Computed values

1. NiPdY4 (C2/c), (001) surface, d_slab = 10.2 Å: r2SCAN+rVV10 mean density of states in a window of roughly ±0.2 eV centred on E_F 1.060 states/eV per atom
2. HfPt2 (I4/mmm), (101) surface, 12.7 Å film: optB88-vdW mean density of states in a window of roughly ±0.2 eV centred on E_F 0.460 states/eV per atom
3. Al3Mn (P42/mnm), (100) surface, d_slab = 15.5 Å: r2SCAN+rVV10 mean density of states in a window of roughly ±0.2 eV centred on E_F 0.256 states/eV per atom, DOS spin polarization near E_F 30.63 %, highest spin magnetic moment among all atomic sites 4.044 μB
4. Au3Mn, (100)-oriented slab, ca. 8 Å thick, outermost gold exchanged for palladium: r2SCAN mean density of states in a window of roughly ±0.2 eV centred on E_F 0.334 states/eV per atom, DOS spin polarization near E_F -4.53 %, highest spin magnetic moment among all atomic sites 4.522 μB
5. La5NiTe2 (Pbam), (100) surface, d_slab = 12.1 Å: HSE06 mean density of states in a window of roughly ±0.2 eV centred on E_F 0.969 states/eV per atom
6. RuSi2Ti2, (100)-oriented slab, ~9 Å thick, indexed on the ordered crystal's axes: HISS mean density of states in a window of roughly ±0.2 eV centred on E_F 0.350 states/eV per atom
7. Sc2S (P63/mmc), (10-10) surface, 5.9 Å film: HSEsol mean density of states in a window of roughly ±0.2 eV centred on E_F 0.714 states/eV per atom
8. CTiV (R3m): v2-sregTM mean density of states in a window of roughly ±0.2 eV centred on E_F 0.865 states/eV per atom, mean Fermi speed 2.710 10⁵ m/s
9. Co8Ta (I4/mmm), (110) surface, d_slab = 10.6 Å: PBEsol mean density of states in a window of roughly ±0.2 eV centred on E_F 1.150 states/eV per atom, DOS spin polarization near E_F -67.93 %, highest spin magnetic moment among all atomic sites 1.554 μB
10. AlCZr2 (R-3m): HSE06 mean density of states in a window of roughly ±0.2 eV centred on E_F 0.240 states/eV per atom, mean Fermi speed 6.559 10⁵ m/s
11. BaO6Ru2 (Pbam), (100) surface, d_slab = 9.0 Å: r2SCAN mean density of states in a window of roughly ±0.2 eV centred on E_F 0.504 states/eV per atom
12. AlLaZn (C2/m), (110) surface, d_slab = 15.8 Å: r2SCAN mean density of states in a window of roughly ±0.2 eV centred on E_F 0.534 states/eV per atom
13. AgAl3Y4 (P4/mmm), (110) surface, d_slab = 10.0 Å: r2SCAN+SOC mean density of states in a window of roughly ±0.2 eV centred on E_F 0.630 states/eV per atom
14. PdAuAg4 (C2/m): PBEsol mean density of states in a window of roughly ±0.2 eV centred on E_F 0.273 states/eV per atom, Voigt–Reuss–Hill shear modulus 40.14 GPa, Young's modulus (Voigt–Reuss–Hill average) 109.9 GPa, Poisson's ratio from the Hill-averaged bulk and shear moduli 0.369, aggregate compressional wave velocity V_P 3.938 km/s, speed of sound (shear waves, polycrystal) 1.793 km/s
15. C2GeNb4Sb (P-6m2): PBEsol mean density of states in a window of roughly ±0.2 eV centred on E_F 0.518 states/eV per atom, Voigt–Reuss–Hill shear modulus 92.36 GPa, Young's modulus (Voigt–Reuss–Hill average) 239.3 GPa, C11 290.6 GPa, C12 128.8 GPa, C13 159.1 GPa
16. CoPt4, (10-11)-oriented slab, thickness ≈ 7 Å, indexed as {733} in the underlying cubic cell, Pd substituted for the outermost Pt: vdW-DF-cx mean density of states in a window of roughly ±0.2 eV centred on E_F 1.500 states/eV per atom, DOS spin polarization near E_F -18.15 %, highest spin magnetic moment among all atomic sites 2.001 μB
17. Hf2InZn (P4/mmm), (110) surface, d_slab = 6.4 Å: HISS mean density of states in a window of roughly ±0.2 eV centred on E_F 0.697 states/eV per atom
18. AuPd6Sb2 (C2/m), (010) surface, d_slab = 4.1 Å: PBEsol mean density of states in a window of roughly ±0.2 eV centred on E_F 0.566 states/eV per atom
19. Mg2RhSi (P63/mmc), (11-20) surface, d_slab = 10.4 Å: HSE03 mean density of states in a window of roughly ±0.2 eV centred on E_F 0.318 states/eV per atom
20. Mo2ReS5Te (Cm), 2D slab, 2L: r2SCAN+D3(BJ)-ATM+SOC mean density of states in a window of roughly ±0.2 eV centred on E_F 0.400 states/eV per atom
21. Si2V2W, (100)-oriented slab, thickness t ≈ 10 Å (ordered-cell indices), Ta substitution at the outermost V sites: MS0 mean density of states in a window of roughly ±0.2 eV centred on E_F 0.569 states/eV per atom
22. MnRu3 (Pmmn): r2SCAN mean density of states in a window of roughly ±0.2 eV centred on E_F 0.891 states/eV per atom
23. Al3PtTi2 (Cmmm): rMS-RPBEl mean density of states in a window of roughly ±0.2 eV centred on E_F 0.630 states/eV per atom
24. Nb2Ni7 (C2/m), (001) surface, d_slab = 11.7 Å: r2SCAN mean density of states in a window of roughly ±0.2 eV centred on E_F 0.877 states/eV per atom
25. AgAuPdSn (P3m1), (11-20) surface, 4.6 Å film: TM (remark: doubtful) mean density of states in a window of roughly ±0.2 eV centred on E_F 0.398 states/eV per atom
26. NbRhNi2 (Pmmn), (001) surface, 4.6 Å film: PBEsol mean density of states in a window of roughly ±0.2 eV centred on E_F 0.788 states/eV per atom
27. C2SbSc4Te (P-6m2), (11-20) surface, d_slab = 3.4 Å: r2SCAN (remark: doubtful) mean density of states in a window of roughly ±0.2 eV centred on E_F 0.082 states/eV per atom
28. Ag3Cu (P-6m2), (11-20) surface, 4.2 Å film: LDA mean density of states in a window of roughly ±0.2 eV centred on E_F 0.292 states/eV per atom
29. AlY2Zn2, (100)-oriented slab, ~10 Å thick, indexed on the ordered crystal's axes: HSE06 mean density of states in a window of roughly ±0.2 eV centred on E_F 0.748 states/eV per atom
30. GeN2SiV4 (P-6m2), (11-20) surface, d_slab = 5.9 Å: PBEsol mean density of states in a window of roughly ±0.2 eV centred on E_F 1.001 states/eV per atom
31. HfTaGaC (P-3m1): HSE06 mean density of states in a window of roughly ±0.2 eV centred on E_F 0.234 states/eV per atom
32. ZrNi2Sn (P63/mmc), (11-20) surface, 10.6 Å film: HISS mean density of states in a window of roughly ±0.2 eV centred on E_F 0.401 states/eV per atom